KY(CN2)2 [Pbcn] by r2SCAN → energy of formation -0.9 eV per atom
Al3CoGe2Zr3 [P-62m, #189] by r2SCAN → energy of formation -0.7 eV per atom
ZrTiB4 [Immm] by r2SCAN → energy of formation -1.0 eV per atom
As2HfNi7 [I4/mmm, #139] by r2SCAN → energy of formation -0.3 eV per atom
Fe2AlO2(BO3) [Pbam] by r2SCAN+U → energy of formation -2.4 eV per atom
Chevrel-phase DyMo6Se8 by r2SCAN → energy of formation -0.8 eV per atom
Rh4Y3Zr [P4/mmm, #123] by r2SCAN → energy of formation -0.9 eV per atom
Co2GaY5 [I4/mcm, #140] by r2SCAN → energy of formation -0.2 eV per atom
La2Si2Sr [P4/mbm, #127] by r2SCAN → energy of formation -0.7 eV per atom
NaAuNpSe3 [Cmcm] by r2SCAN+rVV10 → energy of formation -1.2 eV per atom
K2Hg3V2O8(OH)2 [C2/m] by r2SCAN → energy of formation -1.6 eV per atom
C2GeV4Zn [P-6m2, #187] by r2SCAN → energy of formation -0.5 eV per atom
Cl3I3Zr2 [P-62m, #189] by r2SCAN+rVV10 → energy of formation -1.6 eV per atom
HfNiRhSc [F-43m, #216] by r2SCAN → energy of formation -0.7 eV per atom
Cl6K2RbU [R3, #146] by r2SCAN+U → energy of formation -2.3 eV per atom
CoIr3La2Si4 [P-4m2, #115] by r2SCAN → energy of formation -1.0 eV per atom